Computed values

crystal & case & theory & shortest bond length between an N atom of the adsorbate and an Mo atom of the surface [Å] \\
\hline
HNEt2 adsorbed on bare Mo(110) & coverage 0.89 per nm², intact & rev-vdW-DF2 & 2.34 \\